formula  space group  method  result  experiment
3C-SiC  F-43m  DFT-r2SCAN  electron effective mass for density of states calculations 0.67 m_0; m*_DOS,h 3.29 m_0; smallest splitting between the lowest and next conduction bands near the conduction band minimum 3.08 eV; m*_e along the lightest axis 0.30 m_0; m*_e along the heaviest axis 0.30 m_0; absolute CBM offset between spin channels 0.00 eV  electron mass 0.32 m_e (3C, conductivity)
trigonal V2ScRb3O8  P-3m1  r2SCAN+rVV10  electron effective mass for density of states calculations 2.47 m_0; m*_DOS,h 10.69 m_0; smallest splitting between the lowest and next conduction bands near the conduction band minimum 0.00 eV; m*_e along the lightest axis 1.19 m_0; m*_e along the heaviest axis 3.46 m_0; absolute CBM offset between spin channels 0.00 eV  -
natisite-type lithium titanosilicate  -  r2SCAN+rVV10  electron effective mass for density of states calculations 4.65 m_0; m*_DOS,h 1.64 m_0; smallest splitting between the lowest and next conduction bands near the conduction band minimum 0.00 eV; m*_e along the lightest axis 2.23 m_0; m*_e along the heaviest axis 7.91 m_0; absolute CBM offset between spin channels 0.00 eV  -
monoclinic Cr3TlS5  C2/m  r2SCAN+rVV10  electron effective mass for density of states calculations 3.00 m_0; m*_DOS,h 0.82 m_0; smallest splitting between the lowest and next conduction bands near the conduction band minimum 0.09 eV; m*_e along the lightest axis 1.39 m_0; m*_e along the heaviest axis 5.67 m_0; absolute CBM offset between spin channels 0.03 eV  -
ZnSnAsP  I212121  r2SCAN+rVV10  electron effective mass for density of states calculations 0.07 m_0; m*_DOS,h 0.74 m_0; smallest splitting between the lowest and next conduction bands near the conduction band minimum 0.60 eV; m*_e along the lightest axis 0.07 m_0; m*_e along the heaviest axis 0.07 m_0; absolute CBM offset between spin channels 0.00 eV  -
monoclinic Zn2TeO5  C2/c  r2SCAN+rVV10  electron effective mass for density of states calculations 0.28 m_0; m*_DOS,h 8.17 m_0; smallest splitting between the lowest and next conduction bands near the conduction band minimum 2.64 eV; m*_e along the lightest axis 0.27 m_0; m*_e along the heaviest axis 0.30 m_0; absolute CBM offset between spin channels 0.00 eV  -
tetragonal In2Ba3O6  I4/mmm  DFT-r2SCAN  electron effective mass for density of states calculations 0.41 m_0; m*_DOS,h 2.25 m_0; smallest splitting between the lowest and next conduction bands near the conduction band minimum 1.56 eV; m*_e along the lightest axis 0.31 m_0; m*_e along the heaviest axis 0.84 m_0; absolute CBM offset between spin channels 0.00 eV  -
rhombohedral Bi2GeTe4  R-3m  DFT-r2SCAN  electron effective mass for density of states calculations 1.17 m_0; m*_DOS,h 0.15 m_0; r2SCAN-calculated average m_h* 0.11 m_0; smallest splitting between the lowest and next conduction bands near the conduction band minimum 0.00 eV; m*_e along the lightest axis 0.13 m_0; m*_e along the heaviest axis 0.45 m_0  -
monoclinic MnCdI4  C2/m  r2SCAN+rVV10  electron effective mass for density of states calculations 0.88 m_0; m*_DOS,h 1.40 m_0; smallest splitting between the lowest and next conduction bands near the conduction band minimum 0.72 eV; m*_e along the lightest axis 0.32 m_0; m*_e along the heaviest axis 6.79 m_0; absolute CBM offset between spin channels 0.43 eV  -
perovskite praseodymium orthochromite  -  r2SCAN+rVV10  electron effective mass for density of states calculations 2.50 m_0; m*_DOS,h 8.42 m_0; smallest splitting between the lowest and next conduction bands near the conduction band minimum 0.00 eV; m*_e along the lightest axis 0.70 m_0; m*_e along the heaviest axis 1.47 m_0; absolute CBM offset between spin channels 0.00 eV  -
Mg2VN3  Cmc21  DFT-r2SCAN  electron effective mass for density of states calculations 1.61 m_0; m*_DOS,h 3.58 m_0; smallest splitting between the lowest and next conduction bands near the conduction band minimum 0.11 eV; m*_e along the lightest axis 0.74 m_0; m*_e along the heaviest axis 3.15 m_0; absolute CBM offset between spin channels 0.00 eV  -
monoclinic silver fluosilicate  C2/m  r2SCAN+rVV10  electron effective mass for density of states calculations 0.54 m_0; m*_DOS,h 10.88 m_0; smallest splitting between the lowest and next conduction bands near the conduction band minimum 3.76 eV; m*_e along the lightest axis 0.49 m_0; m*_e along the heaviest axis 0.60 m_0; absolute CBM offset between spin channels 0.00 eV  -
Al4C2SeS  I-4  r2SCAN, without spin-orbit coupling, at 300 K  electron effective mass for density of states calculations 0.33 m_0; m*_DOS,h 2.31 m_0  -
trigonal ordered Mg0.2Zn0.8S  P3m1  DFT-r2SCAN  electron effective mass for density of states calculations 0.21 m_0; m*_DOS,h 1.84 m_0; smallest splitting between the lowest and next conduction bands near the conduction band minimum 0.16 eV; m*_e along the lightest axis 0.22 m_0; m*_e along the heaviest axis 0.23 m_0; absolute CBM offset between spin channels 0.00 eV  -
calcite-type indium(III) borate  R-3c  r2SCAN+rVV10  electron effective mass for density of states calculations 0.46 m_0; m*_DOS,h 6.31 m_0; smallest splitting between the lowest and next conduction bands near the conduction band minimum 3.39 eV; m*_e along the lightest axis 0.39 m_0; m*_e along the heaviest axis 0.64 m_0; absolute CBM offset between spin channels 0.00 eV  -
orthorhombic Sr2GeS4  Ama2  DFT-r2SCAN  electron effective mass for density of states calculations 0.61 m_0; m*_DOS,h 2.17 m_0; smallest splitting between the lowest and next conduction bands near the conduction band minimum 0.52 eV; m*_e along the lightest axis 0.51 m_0; m*_e along the heaviest axis 0.82 m_0; absolute CBM offset between spin channels 0.00 eV  -